| Compound | Symmetry | System | Method | Result | experiment |
|---|---|---|---|---|---|
| TmRu₂Ge₂ | I4/mmm | - | r2SCAN | atomic volume 17.3 Å^3/atom | - |
| PdBa$_{4}$As | P2/m, No. 10 | - | r²SCAN+rVV10 | elastic stiffness C44 6.2 GPa; elastic stiffness C55 4.5 GPa; elastic stiffness C66 4.2 GPa; elastic stiffness C15 1.8 GPa; elastic stiffness C25 -2.0 GPa; elastic stiffness C35 -3.7 GPa | - |
| GaIn$_{4}$Y$_{5}$ | P4/mmm, No. 123 | - | r2SCAN | resistivity–mean free path product along the worst axis 39.1 ×10⁻¹⁶ Ω m² | - |
| HfTiO4 | Cmmm | - | HSE06 | calculated E$_{g}$^dir 3.88 eV; calculated E$_{gap}$ with SO coupling 3.74 eV; calculated smallest direct gap including spin–orbit coupling (SOC) 3.88 eV | HfTiO4 (orthorhombic, Pbcn): optical gap = 3.42 eV (nanostructure, nanocrystalline sputtered film, allowed indirect transition, optical transmission) |
| Ba2Cu2CoAmO7 | Pmm2 | - | r²SCAN+U | plasma energy 1.13 eV; rms electron group velocity at E$_{F}$ 2.44 ×10⁵ m/s; ρ$_{0λ}$ product 119 ×10⁻¹⁶ Ω m²; lowest plasma frequency ω$_{p}$ 0.07 eV; largest principal value of ω$_{p}$ 1.96 eV; ρ × λ (best axis) 40.1 ×10⁻¹⁶ Ω m² | - |
| MnCeBa$_{3}$S$_{6}$ | R-3c, No. 167 | - | r²SCAN+rVV10 | magnitude of the Mn quadrupole coupling constant 4.36 MHz; Mn NQR frequency ν$_{NQR}$ (highest line) 1.31 MHz; principal component of the electric field gradient at the sulfur site 2.22 ×10²¹ V/m²; quadrupole asymmetry parameter for sulfur 0.13; magnitude of the S quadrupole coupling constant 3.73 MHz; S NQR frequency ν$_{NQR}$ (highest line) 1.87 MHz | - |
| (C$_{6}$H$_{10}$O$_{4}$N$_{2}$)Cl$_{2}$ | P-1, No. 2 | - | r²SCAN+rVV10 | ΔE$_{f}$ -0.58 eV/atom | - |
| Nb$_{3}$Ta$_{3}$Sb$_{2}$ | Pmm2, No. 25 | - | r2SCAN | elastic stiffness C44 72.9 GPa; elastic stiffness C55 70.9 GPa; elastic stiffness C66 71.8 GPa | - |
| Bi$_{6}$Y$_{5}$Ba | C2/m, No. 12 | - | r²SCAN+rVV10 | elastic stiffness C44 42.8 GPa; elastic stiffness C55 42.1 GPa; elastic stiffness C66 29.0 GPa; elastic stiffness C15 -18.7 GPa; elastic stiffness C25 19.4 GPa; elastic stiffness C35 -0.1 GPa | - |
| Zn$_{5}$Nb$_{4}$ | I4/mmm, No. 139 | - | r2SCAN | g(E$_{F}$) 0.78 per eV per atom | - |
| Al$_{5}$Rh$_{3}$ | Cmmm, No. 65 | - | r2SCAN | nearest-neighbour bond length d(Rh–Al) 2.51 Å | - |
| Y3NiAl3Ge2 | P-62m | - | r2SCAN | plasma energy 3.11 eV; rms electron group velocity at E$_{F}$ 3.98 ×10⁵ m/s; ρ$_{0λ}$ product 22.8 ×10⁻¹⁶ Ω m²; lowest plasma frequency ω$_{p}$ 2.77 eV; largest principal value of ω$_{p}$ 3.27 eV; ρ × λ (best axis) 20.3 ×10⁻¹⁶ Ω m² | - |
| Ru2NbSn | I4/mmm | 99Ru Mössbauer spectrum | r2SCAN | isomeric shift of ruthenium referred to Ru metal -0.44 mm/s; quadrupole coupling eQV_zz at the Ru site 0.12 mm/s; principal component of the electric field gradient at the ruthenium site 1.51 ×10²¹ V/m²; quadrupole asymmetry parameter for ruthenium 0.00 | - |
| shandite-type Tl$_{2}$Pd$_{3}$S$_{2}$ | - | - | r2SCAN | average Pd Bader charge 0.04 e; average Tl Bader charge 0.51 e; average S Bader charge -0.57 e | - |
| RuFeV$_{14}$ | P4/mmm, No. 123 | - | r2SCAN | site-resolved magnetic moment (Fe) 1.44 Bohr magnetons; site-resolved magnetic moment (Ru) 0.09 Bohr magnetons | - |
| SmPrRb$_{2}$Se$_{4}$ | P2/m, No. 10 | - | r²SCAN+rVV10 shifted to the HSE06 gap | refractive index n (λ → ∞) 2.28; high-frequency dielectric constant ε$_{∞}$ 5.20; refractive index at 589 nm 2.44; long-wavelength birefringence 0.125; birefringence at 589 nm 0.176; photon energy at which the direct absorption coefficient reaches 1 μm⁻¹ 3.18 eV | - |
| C$_{12}$H$_{23}$NO$_{4}$ | Cc, No. 9 | - | r²SCAN+rVV10 | hole effective mass at 10 degrees from the direction perpendicular to the ab plane 16 m_e; hole effective mass along b 33 m_e | - |
| Ti$_{4}$Y$_{2}$Ba$_{6}$O$_{17}$ | P6$_{3}$/mmc, No. 194 | - | r2SCAN | elastic stiffness C11 184 GPa; elastic stiffness C12 67.2 GPa; elastic stiffness C13 68.4 GPa; elastic stiffness C33 242 GPa; elastic stiffness C44 46.2 GPa | - |
| C$_{15}$H$_{15}$BrO$_{3}$ | P2$_{1}$, No. 4 | - | r²SCAN+rVV10 | electron effective mass along b 3.8 m_e; electron effective mass m$_{e}$* along the a direction 19 m_e | - |
| Ho$_{2}$NBr$_{3}$ | C2/m, No. 12 | - | r²SCAN+rVV10 | ΔE$_{f}$ -2.14 eV/atom | - |
| Y6InAl | P4/mmm | - | r2SCAN | spectral extent of optical hyperbolicity 0.00 eV; average interband dielectric loss factor ε″ over the 800–2500 nm band 35 | - |
| MoVCaO$_{6}$ | Cc, No. 9 | - | r²SCAN+U | principal component of the electric field gradient at the calcium site 1.17 ×10²¹ V/m²; quadrupole asymmetry parameter for calcium 0.64; magnitude of the Ca quadrupole coupling constant 1.15 MHz; Ca NQR frequency ν$_{NQR}$ (highest line) 0.237 MHz; principal component of the electric field gradient at the vanadium site 5.34 ×10²¹ V/m²; quadrupole asymmetry parameter for vanadium 0.14 | - |
| HfCrCuS$_{4}$ | P2, No. 3 | - | r2SCAN | average Cu Bader charge 0.62 e; average Cr Bader charge 1.39 e; average Hf Bader charge 2.22 e; average S Bader charge -1.05 e | - |
| C$_{14}$H$_{20}$N$_{2}$NaO$_{2}$P | Cc, No. 9 | - | r²SCAN+rVV10 | elastic stiffness C46 1.7 GPa | - |
| V$_{2}$BaK$_{4}$S$_{8}$ | Ibam, No. 72 | - | r²SCAN+rVV10 | shear modulus of elasticity 13.0 GPa; Young's modulus 33.4 GPa; Poisson's ratio ν 0.28; density 2.70 g/cm³; bulk modulus 25.3 GPa; universal anisotropy index (5G_V/G$_{R}$ + K$_{V}$/K$_{R}$ − 6) 0.21 | - |
| Rb$_{3}$PO$_{4}$ | Pnma, No. 62 | - | r2SCAN | shear modulus of elasticity 17.5 GPa; Young's modulus 45.5 GPa; Poisson's ratio ν 0.30; density 3.83 g/cm³; bulk modulus 37.8 GPa; universal anisotropy index (5G_V/G$_{R}$ + K$_{V}$/K$_{R}$ − 6) 0.19 | - |
| NpInHgI$_{6}$ | P312, No. 149 | - | r²SCAN+U | mean Bader basin volume V$_{Bader}$ of Hg 47.5 Å3; mean Bader basin volume V$_{Bader}$ of In 18.0 Å3; mean Bader basin volume V$_{Bader}$ of Np 23.7 Å3; mean Bader basin volume V$_{Bader}$ of I 51.0 Å3 | - |
| AlMo$_{6}$Ti$_{2}$ | C2/m, No. 12 | - | r2SCAN | g(E$_{F}$) 0.68 per eV per atom | - |
| Nb$_{4}$Ca$_{5}$O$_{15}$ | P-3m1, No. 164 | - | r2SCAN | number of 4d electrons per niobium atom in filled states 2.6; Nb 4d-band center vs. VBM (occupied states) -3.79 eV; number of 2p electrons per oxygen atom in filled states 5.0; O 2p-band center vs. VBM (occupied states) -2.23 eV | - |
| PdIrCa | Imma, No. 74 | - | r2SCAN | imaginary part of the dielectric constant due to interband transitions at 3 eV 10; imaginary part of the dielectric constant due to interband transitions at 5 eV 5.3 | - |
| Ag2BiS3 | P-1 | - | r2SCAN | number of 4d electrons per silver atom in filled states 9.7; barycentre of the filled part of the Ag 4d band referenced to the Fermi energy -3.68 eV; number of 6s electrons per bismuth atom in filled states 1.9; barycentre of the filled part of the Bi 6s band referenced to the Fermi energy -10.50 eV; number of 6p electrons per bismuth atom in filled states 2.2; number of 3p electrons per sulfur atom in filled states 4.7 | - |
| NaSbCl₂F₄ | P4₂/m | - | r2SCAN | mean Bader basin volume V$_{Bader}$ of Na 9.2 Å3; mean Bader basin volume V$_{Bader}$ of Sb 9.4 Å3; mean Bader basin volume V$_{Bader}$ of Cl 32.6 Å3; mean Bader basin volume V$_{Bader}$ of F 17.1 Å3 | - |